Task: estimate the PBEsol result for Al8PtIrFe6 in I4/mmm, tetragonal (remark: doubtful).
Answer: magnetocrystalline anisotropy energy E_MCA (positive favors an easy axis) -0.070 meV per atom and E_MCA/V (easy axis positive) -0.935 MJ/m³

Task: estimate the LDA result for FePtPdCu in I-4m2 (remark: doubtful).
Answer: magnetocrystalline anisotropy energy E_MCA (positive favors an easy axis) -0.130 meV per atom

Q: What does PBEsol give for Pd2PtMn in P4/mmm, tetragonal (remark: doubtful)?
A: The magnetocrystalline anisotropy energy E_MCA (positive favors an easy axis) is -0.178 meV per atom and the E_MCA/V (easy axis positive) is -2.000 MJ/m³.

Q: What does LDA give for CoCaSb2 in P4/nmm, tetragonal (at 6 GPa) (remark: doubtful: differences from other cells or methods may come from unequal k-meshes, smearings or other settings)?
A: The magnetocrystalline anisotropy energy E_MCA (positive favors an easy axis) is 0.010 meV per atom and the E_MCA/V (easy axis positive) is 0.080 MJ/m³.

Q: What does PBEsol give for Co4IrTa in F-43m, cubic (+1.5% biaxial strain in the (001) plane) (remark: doubtful)?
A: The magnetocrystalline anisotropy energy E_MCA (positive favors an easy axis) is 0.055 meV per atom and the E_MCA/V (easy axis positive) is 0.735 MJ/m³.

Task: estimate the PBEsol result for CoRu2Fe in P4/mmm (remark: doubtful).
Answer: magnetocrystalline anisotropy energy E_MCA (positive favors an easy axis) 0.001 meV per atom and E_MCA/V (easy axis positive) 0.019 MJ/m³

Q: What does LDA give for ZnPt2Fe in P4/mmm, tetragonal (+1.2% biaxial strain in the (001) plane) (remark: doubtful)?
A: The magnetocrystalline anisotropy energy E_MCA (positive favors an easy axis) is 0.132 meV per atom and the E_MCA/V (easy axis positive) is 1.580 MJ/m³.

Task: estimate the rVV10 result for VHfS2Se2 in P-3m1, trigonal (remark: doubtful).
Answer: magnetocrystalline anisotropy energy E_MCA (positive favors an easy axis) -0.071 meV per atom

Q: What does PBEsol give for NiPtFe4 in P6/mmm, hexagonal (+1% biaxial strain in the (0001) plane) (remark: doubtful)?
A: The magnetocrystalline anisotropy energy E_MCA (positive favors an easy axis) is -0.346 meV per atom and the E_MCA/V (easy axis positive) is -4.769 MJ/m³.

Task: estimate the rVV10 result for AlPt2Mn in Cmmm, orthorhombic (+3% biaxial strain in the (010) plane, other dimensions held) (remark: not the ground state; doubtful).
Answer: magnetocrystalline anisotropy energy E_MCA (positive favors an easy axis) -0.296 meV per atom and E_MCA/V (easy axis positive) -2.965 MJ/m³

Task: estimate the PBEsol result for Pd3Co in R-3m, rhombohedral (at 5 GPa) (remark: doubtful).
Answer: magnetocrystalline anisotropy energy E_MCA (positive favors an easy axis) 0.201 meV per atom and E_MCA/V (easy axis positive) 2.407 MJ/m³
Experimentally, Co0.25Pd0.75 (alloy, Fm-3m) has a magnetic anisotropy constant of 0.07 MJ/m³ (perpendicular film anisotropy Ku = MsHk/2, 50 nm sputtered film on MgO seed, nominal composition, approximate).

Task: estimate the LDA result for InMn2WB4 in Pmmm, orthorhombic (remark: doubtful).
Answer: magnetocrystalline anisotropy energy E_MCA (positive favors an easy axis) -0.003 meV per atom, E_MCA/V (easy axis positive) -0.058 MJ/m³ and orbital magnetic moment of the most magnetic element 0.006 Bohr magnetons